Simulation summary

compound & symmetry & system & method & result \\
\hline
MnNi5 & P-62m & - & HLE17 & density of states within about 0.2 eV of the Fermi level 1.033 states/eV per atom; spin polarisation near the Fermi level -74.82 %; largest spin moment on one atom 3.926 μB \\
Sr₄Au₃Sb & I4/mmm & +1% biaxial strain in the (001) plane & mTASK & density of states within about 0.2 eV of the Fermi level 0.450 states/eV per atom \\
BaAg₂As₂ & I4/mmm & -0.8% uniaxial strain along [001] & GGA-PBEsol & density of states within about 0.2 eV of the Fermi level 0.401 states/eV per atom; energy relative to the unstrained cell 0.216 meV/atom; uniaxial stress, positive in tension -0.341 GPa \\
CrCo2Ge & P4/mmm & - & AM05 & density of states within about 0.2 eV of the Fermi level 0.551 states/eV per atom; mean Fermi velocity 2.253 10⁵ m/s; spin polarisation near the Fermi level 85.29 %; largest spin moment on one atom 2.040 μB \\